Calculated properties

## monoclinic scandium tantalate (ScTaO₄) in C2/m, #12
DFT-r2SCAN results
V/N: 13.7 Å^3/atom

## tetragonal Co₄Rh in I4/m, #87
GAM results
V/N: 11.9 Å^3/atom